DFT results

compound, system, method, normal translational energy of MoF at t = 14.61 fs [eV], normal translational energy of MoF at t = 29.61 fs [eV], normal translational energy of MoF at t = 46.19 fs [eV], normal translational energy of MoF at t = 64.3 fs [eV], normal translational energy of MoF at t = 85.42 fs [eV], normal translational energy of MoF at t = 114.84 fs [eV]
"initially bare Mo(110), then modified (added F: 3.6 per nm²)", "recoil ejection of MoF from the surface, kick along the outward normal to the group MoF as a whole with ligands that it shared with its neighbours, which has 10 Mo-Mo and 2 F-Mo bonds to the surface and whose Mo lies 1.43 Å below the highest atom, 0.84 nm² cell at 0 K, one trajectory after a recoil of 9.093 eV", r2SCAN molecular dynamics, 7.76, 5.97, 4.63, 3.58, 2.53, 1.56